Computed values

At the PBEsol level, the band of the bend of SiH bonded to three Si (8 modes per cell) at the reacting site after the step Si-H* + MoO2Cl2 → Si-MoO2Cl* + HCl on (110) face of silicon with one hydrogen atom chemisorbed on each outermost atom (1.3 nm² cell) (remark: not checked against measurements; a dipole slope is far from the other methods'; the product may have lower forms; rough, from few k-points) shows an in-plane IR intensity per cell (x + y) of 2000 km/mol.
At the PBEsol level, the band of the skeletal bend at Si bonded to two C, N and O (the lower in wavenumber of 2 such; 2 modes per cell) at the reacting site after the step O-H* + SiMe2(NMe2)2 → O-SiMe2(NMe2)* + HNMe2 on hydroxylated m-HfO$_2$($\bar{1}$11) (2.3 terminal OH and 2.3 μ-OH per nm²) (1.3 nm² cell) (remark: not checked against measurements; the product may have lower forms; less sure, as it couples to atoms that were held; rough, from few k-points) shows an in-plane IR intensity per cell (x + y) of 26 km/mol.
At the rev-vdW-DF2 level, the band of the torsion of CH3 bonded to C (one mode per cell) at the reacting site after the step O-H* + Si(nPr)Cl3 → O-Si(nPr)Cl2* + HCl on α-cristobalite SiO$_2$(101) slab bearing 4.9 single silanols (≡Si-OH) per square nanometer of surface (1.6 nm² cell) (remark: not checked against measurements; the product may have lower forms; less sure, as it couples to atoms that were held) shows a surface-normal component of the infrared intensity per cell of 1.7 km/mol.
According to PBEsol, the band of the N-C stretch of CH2 bonded to C and N (mixed with the rock of CH3 bonded to N; rock of CH3 bonded to C; the 2nd highest in wavenumber of 3 such; 2 modes per cell) at the reacting site after the step Hf(NEtMe)4 → Hf(NEtMe)3* + NEtMe* on pristine β-Si$_3$N$_4$(0001) (1.5 nm² cell) (remark: not checked against measurements; the product may have lower forms; rough, from few k-points) has an in-plane IR intensity per cell (x + y) of 53 km/mol.
At the PBEsol level, the band of the O-H stretch of OH bonded to three Al (7 modes per cell) on chlorinated α-Al2O3(0001), with 5.1 terminal Cl and 5.1 bridging OH per nm² (1.4 nm² cell) (remark: not checked against measurements) shows a surface-normal component of the infrared intensity per cell of 160 km/mol.
According to PBEsol, the band of the Ge-H stretch of GeH bonded to three Ge (2 modes per cell) at the reacting site before the step Ge-H* + HfCl4 → Ge-HfCl3* + HCl on Ge(100)-(2×1) with the dangling bond of each dimer atom saturated by H (1.3 nm² cell) (remark: not checked against measurements) has a surface-normal component of the infrared intensity per cell of 44 km/mol.
According to PBEsol, the band of the bend of NH bonded to three Al (the higher in wavenumber of 2 such; 2 modes per cell) at the reacting site before the step N-H* + SiMe3(NMe2) → N-SiMe3* + HNMe2 on AlN(10$\bar{1}$0) fully covered with Al–NH$_2$ and N–H groups (one adsorbate per top-layer Al or N) (0.9 nm² cell) (remark: not checked against measurements) has a surface-normal component of the infrared intensity per cell of 0.1 km/mol.